Calculated properties

We ran RPBE//rev-vdW-DF2 on the (101) surface of VAl3 (space group I4/mmm) (outer planes as cut: Al/Al/Al/V at depths of 0.0/0.9/1.7/2.6 Å, axes: 3.8 × 3.8 × 8.3 Å) (remark: not checked against measurements) and found that its surface energy γ (at mid-range chemical potentials) is 1.56 J m⁻². When the gas-phase dissociative electron attachment e⁻ + HfF4(PMe3) → HfF3(PMe3)⁻ + F is calculated with ωB97M-V//ωB97X-D3(BJ) (remark: not checked against measurements), the minimum energy thermochemically required for the reaction at 0 K is 6.60 eV. We ran HSE06 on r²SCAN geometries on an O atom (bonded to 2 In and 2 Zn; 2.62 Å from the defect) at an O vacancy (charge +2; the missing O was bonded to 2 In and 2 Zn; nearest metals Zn at 2.3 Å, In at 2.5 Å, In at 2.7 Å, Zn at 3.1 Å and Zn at 3.2 Å) in amorphous In-Zn-O with In:Zn = 1:1 (remark: such values missed their lab check; a learned potential made the glass) and found that its ¹⁷O quadrupolar coupling constant C_Q is 3.38 MHz. When an In atom (bonded to 5 O; 2.23 Å from the defect) at an O vacancy (charge +2; the missing O was bonded to 4 In; nearest metals In at 2.2 Å, In at 2.4 Å, In at 2.4 Å, In at 2.7 Å and In at 4.0 Å) in In₂O₃ in the amorphous phase is calculated with DFT (r2SCAN) (remark: not checked against measurements; a learned potential made the glass; without the cell's charged background, about 0.2 eV higher per unit of positive charge; with the core hole its sign may differ), the In 1s binding energy shift without final-state effects, relative to the In average in the defect-free film is 0.10 eV and the In 1s BE shift (initial state only, same atom, defective minus pristine) is -0.04 eV.